Simulation summary

LiTaPt2 [P4/mmm, No. 123]
functional: PBEsol
remark: doubtful
average band velocity magnitude at EF: 5.874 10⁵ m/s
C33: 174.6 GPa